DFT results

formula; system; functional; remark; isotopic shift of the harmonic frequency on replacing the defect's ³²S with ³⁴S [cm^-1]
GaN (gallium nitride); (S_N–V_Ga) defect complex, charge -1, C1 but nearly Cs symmetry, local vibrational mode: the 3rd highest of 4, in a phonon gap; r2SCAN; its lab check passed, but had no case like this; -6.8